{"compound": "copper", "space_group": "#225", "system": "Pd impurity on the (100) surface, non-reconstructed (9 -1 1) slab, steps ∥ [011], 11.4 Å terraces, 7.6 Å of step per Pd atom, E = 0 for Pd occupying a first-layer Cu lattice site at the terrace center", "method": "PBEsol", "remark": "not checked against measurements", "E_site (solute replacing Cu at the step edge) [eV]": 0.00, "site energy of the solute embedded in the lower terrace in place of a top-layer copper atom at the step foot [eV]": -0.09, "site energy of the solute adsorbed at the step, with a bulk reservoir for the extra copper atom [eV]": 0.42, "site energy as a terrace adatom (extra Cu atom referenced to the bulk) [eV]": 0.92}
{"compound": "BN", "space_group": "F-43m", "system": "Be on B's site next to C on N's site, charge -1, spin 1/2, about C3v symmetry, nucleus: B with 4 N at 1.56 to 1.57 Å, 2.85 Å from the atom with the most spin, mean of 3 alike", "method": "HSE06", "nuclear quadrupole coupling constant of ¹¹B [MHz]": -0.11, "Voronoi spin population of the atom [electrons]": -0.001, "p-projected spin magnetization within the atom's PAW sphere [electrons]": -0.001}
{"compound": "theta-aluminum(III) oxide", "system": "N(O)-Vac(Al) pair, charge +3, spin 1/2, on the Al site with 4 O at a mean 1.77 Å and the O site with 3 Al at a mean 1.83 Å, about Cs symmetry, nucleus: O with 3 Al at 1.76 to 1.86 Å, 2.99 Å from the atom with the most spin, mean of 2 alike", "method": "DD-PBE0 on HSE06 geometries", "Fermi contact hyperfine coupling a_iso of ¹⁷O [MHz]": -3.69, "A_dip(¹⁷O) (A∥ = A_iso + 2A_dip) [MHz]": -1.23, "nuclear quadrupole coupling constant of ¹⁷O [MHz]": 3.65, "Voronoi spin population of the atom [electrons]": 0.005}
{"compound": "α-Ga2O3 (R-3c) with H on 1.04% of the O sites (6.5×10²⁰ cm⁻³)", "system": "periodic array of neutral dopants, at the undoped r2SCAN lattice, no spin-orbit coupling", "method": "TASK on r2SCAN geometries", "remark": "the same calculation in HSE06 missed its lab check", "computed change in E_g on adding as many electrons to the undoped host in jellium [eV]": -0.018, "electron optical mass in the jellium-doped pure host at equal carrier density [mₑ]": 0.387, "unscreened plasma energy ħω_p of the undoped host at the same electron density in jellium [eV]": 1.52}